DFT results

1. Fe₂BiAsO₆ (R3, rhombohedral): PBEsol average DOS within approximately ±0.2 eV of the Fermi level 0.403 states/eV per atom, spin polarization ratio near the Fermi energy -99.90 %, largest atomic spin magnetic moment 3.533 Bohr magnetons
2. GaY₂BN₄ (Pm, monoclinic): PBEsol mean Y-site bond distance (CN = 4) 2.348 Å